## double perovskite BiO6Sr2Y
r²SCAN's harmonic phonons results
fixed-lattice zero-point renormalisation (ZPR) of the bandgap using r2SCAN phonons: -513 meV
ΔEg(300 K) at fixed lattice parameters with r2SCAN phonons: -652 meV